First-principles data

HSE06 hybrid DFT predicts that the (101) facet of tetragonal Cu2InAlTe4 [I-4] (Cu termination above Te, from the bulk band edges) has an electron affinity of 3.75 eV.